We ran r2SCAN ΔSCF on r2SCAN+rVV10 geometries on a C atom (bonded to 3 C and Ga; one of 3 alike) of intact adsorbed Ga(tBu)3 on (101) surface of α-cristobalite SiO2 with a single-silanol density of 4.9 nm⁻² (0.61 nm⁻² coverage) (remark: not checked against measurements) and found that its core-level C 1s binding-energy shift (relative to C bonded to 3 C and Ga in gaseous Ga(tBu)3) is -0.69 eV, its initial-state part of the C 1s shift (relative to C bonded to 3 C and Ga in gaseous Ga(tBu)3) is -0.19 eV and its final-state (screening) part of the C 1s shift (relative to C bonded to 3 C and Ga in gaseous Ga(tBu)3) is -0.50 eV.